compound & case & theory & remark & quadrupole coupling C_Q of ¹¹⁵In [MHz] \\
\hline
am-InGaZnO4 & In atom (bonded to 6 O; to 5 O without the defect; 3.59 Å from the defect) at interstitial H (charge -1; as H on metal; nearest metals In at 1.8 Å, Zn at 2.0 Å, Ga at 2.9 Å, Ga at 3.0 Å and Ga at 3.2 Å) & LAK on r2SCAN geometries & such values missed their lab check, which had only other elements; a learned potential made the glass; usually not the lowest form at this charge; includes a lasting rearrangement of the glass & -283 \\